1. tetragonal Ta5Ru(110) slab in P4/mmm, 4.5 Å thick film: HSEsol+SOC work function 4.6 eV
2. tetragonal LaCo2P2(100) slab in P4/nmm, 8.0 Å thick film: SOGGA work function 3.8 eV
3. TaSn2S4Se2 in C2/m, sheet, 1 layer: r2SCAN+D3(BJ) work function 5.4 eV
4. Mn2Fe5 in P-1, (100) surface, 8.7 Å film: hybrid DFT (HSE06) work function 4.0 eV
5. rhombohedral Y4AuCu2Zn(10-10) slab in R-3m, 5.7 Å thick film: r2SCAN+SOC work function 3.2 eV
6. V2MoPd, (110)-oriented slab, t ≈ 11 Å, outermost Pd atoms replaced with Pt: DFT (PBEsol) work function 4.7 eV
7. orthorhombic ZrGe3(001) slab in Cmcm, 11.5 Å thick film: DFT (PBEsol) work function 4.4 eV
8. tetragonal Hf4MnFe3(110) slab in P4/mmm, 11.0 Å thick film: DFT (r2SCAN) (remark: doubtful) work function 4.5 eV
9. trigonal Hf2CoCuGe2(11-20) slab in P3m1, 8.1 Å thick film: DFT (r2SCAN) work function 4.3 eV
10. orthorhombic Hf3CoGe2(001) slab in Pnma, 10.3 Å thick film: r2SCAN+rVV10 work function 4.3 eV
11. tetragonal ZrIn3(100) slab in I4/mmm, 4.2 Å thick film: DFT (PBEsol) work function 4.0 eV
12. trigonal La2PdAl6(10-10) slab in P-3m1, 15.7 Å thick film: hybrid DFT (HSE06) work function 3.1 eV